First-principles data

## Pd4AsP3Br4 (P1)
DFT (PBE) results
formation energy: -0.19 eV per atom

## Sn3Si4Ge (R3)
DFT (r2SCAN) results
density: 4.823 g/cm³
mean distance to the nearest neighbour: 2.490 Å
lattice constant a: 10.16 Å
lattice constant c: 6.248 Å
mean distance from Ge to its 4 nearest neighbours: 2.534 Å
mean distance from Si to its 4 nearest neighbours: 2.539 Å